1. Hf3Ir3GaGe2 (P-62m): HSE (remark: doubtful: it includes the strain energy of another functional's geometry) formation energy from the elements -1.0 eV atom⁻¹